Computed values

| formula | space group | case | functional | remark | substitution energy [eV] |
|---|---|---|---|---|---|
| D022 VAl3 | I4/mmm | Sc substituting for Al (site 1 of 2), 1 in 27 | MS-PBEl | doubtful: it includes the strain energy of another functional's geometry | 0.52 |
| 211 MAX phase AlNb$_2$C | - | $\mathrm{Pd_{Nb}}$ defect, site fraction 1/16 | DFT-r2SCAN | - | 2.13 |
| rhombohedral Ge$_2$SiN$_4$ | R3m | $\mathrm{B_{Si}}$ defect (4-fold site), site fraction 1/4 | DFT-r2SCAN | - | 4.03 |
| tetragonal Sn$_2$NiCu$_2$Ag$_3$ | P$\bar{4}$m2 | $\mathrm{Co_{Ni}}$ defect, site fraction 1/4 | BEEF-vdW | doubtful: it includes the strain energy of another functional's geometry | 0.71 |
| trigonal AlInCaF$_6$ | P312 | $\mathrm{La_{Ca}}$ defect, site fraction 1/6 | SevenNet-l3i5 (machine-learned potential) | - | -0.44 |
| tetragonal PtBaSi$_3$ | I4mm | $\mathrm{Ag_{Pt}}$ defect, site fraction 1/5 | DFT-PBEsol | - | 1.99 |
| tetragonal Ni$_3$PdPtFe$_3$ | P4mm | $\mathrm{Co_{Pd}}$ defect, site fraction 1/4 | DFT-HSE06 | doubtful: it includes the strain energy of another functional's geometry | 0.31 |
| MgLa2NbO6 | R-3 | Cl substituting for O, 1 in 18 | SevenNet-0 (machine-learned potential) | - | 3.34 |
| PtSSe | - | $\mathrm{Br_{Se}}$ defect in a sheet, site fraction 1/12 | MACE-MPA-0 (machine-learned potential) | - | 0.15 |
| ZrSeTe | - | Bi substituting for Se in a sheet, 1 in 12 | DFT-PBEsol | doubtful | 2.46 |
| alpha-GeTe | R3m | $\mathrm{Re_{Ge}}$ defect, site fraction 1/27 | DFT-PBEsol | - | 2.79 |
| Cd5Zn3S3Se5 | P3m1 | Te substituting for S (site 1 of 3), 1 in 9 | DFT-PBEsol | - | 0.40 |